Y2ScAlN4 in P4mm, no. 99 was studied in DFT (PBEsol), where its cell volume per atom equals 12.4 Å3/atom.
Ge3Si in C2/m, no. 12 ((001) biaxial strain, ε = -3%) was studied in PET-MAD-S 1.6 (machine-learned potential) (remark: without LO-TO splitting), where its highest phonon wavenumber at q = 0 (without LO–TO splitting) equals 494 cm⁻¹.
Mn2P2O7 in C2/m, no. 12 (starting from the C2 structure) was studied in DFT (PBEsol) (remark: not the ground state), where its maximum spin magnetic moment on a single atom equals 4.483 μ_B.
Within SevenNet-0 (machine-learned potential), Fe4C2AsCl in P-6m2 (remark: without LO-TO splitting) is found to have a highest phonon wavenumber at q = 0 (without LO–TO splitting) of 512 cm⁻¹.
Mg4SSeTe2 in Aem2, no. 39 was studied in DFT (LDA), where its electron band mass equals 0.17 m_0.
TiCoAl2 in R3m was studied in PET-OMat-S (machine-learned potential), where its elastic tensor component C44 equals 22.61 GPa, its ν_VRH equals 0.412, its longitudinal sound velocity vl (polycrystalline) equals 5.361 km/s, its transverse elastic wave velocity in the polycrystal equals 2.074 km/s and its elastic Debye temperature θD equals 286.1 K.
Within DFT (PBE), In4GaAs2Sb3 in R3m, no. 160 ((001) biaxial strain, ε = +3%) is found to have an energy relative to the unstrained structure of 13.84 meV per atom and an average in-plane stress (tensile positive) of 2.209 GPa.
CaBi2SnO6 in R-3, no. 148 ((0001) biaxial strain, ε = -0.75%) was studied in DFT (PBE), where its energy relative to the unstrained structure equals 1.177 meV per atom and its average in-plane stress (tensile positive) equals -1.465 GPa.